crystal & symmetry & system & theory & result \\
\hline
lithium oxide & Fm-3m, cubic & -3% biaxial strain in the (001) plane & LDA & strain energy 11.67 meV/atom; avg. in-plane stress (+ = tension) -8.064 GPa \\
diamond-cubic germanium & - & +1.5% biaxial strain in the (001) plane, other dimensions held & PBE & strain energy 4.578 meV/atom; avg. in-plane stress (+ = tension) 1.939 GPa \\
ZrSiC$_{2}$ & P3m1, trigonal & -1.5% biaxial strain in the (0001) plane & PBE & strain energy 4.582 meV/atom; avg. in-plane stress (+ = tension) -3.555 GPa \\
GeSi$_{3}$ & P-4m2, tetragonal & +3% shear strain between [110] and [001] & PBEsol & strain energy 4.106 meV/atom; τ$_{shear}$ 2.116 GPa \\